Computed values

Crystal & Case & Method & Remark & pre-modification mean ICOHP of intact back-bonds to Si and Ti at surface Ti sites that receive 1 added N [eV] & Mean ICOHP of the unbroken Ti–Si and Ti–Ti backbonds after surface modification (surface Ti bound to 1 of the added N atoms) [eV] \\
\hline
C54-TiSi2(001), restructured from the clean surface, after adsorbing 0.6 N per nm² & in-plane supercell area: 1.57 nm2 & r²SCAN+rVV10 & a rebuilt layer, which a real surface needn't reach; from a provisional projection & -1.78 & -1.67 \\